Formula, System, Method, Remark, C 1s XPS chemical shift vs. C bonded to H and 2 C in the free acetylacetone (Hacac) molecule [eV]
hydroxylated (001) face of monoclinic-phase HfO2 bearing 7.6 bridging OH groups per square nanometer, "C atom (bonded to H and 2 C) of intact adsorbed acetylacetone (enol), coverage 0.95 per nm²", PBEsol ΔSCF on r²SCAN+rVV10 geometries, "not checked against measurements; at best metastable, as a reacted form is lower", -0.41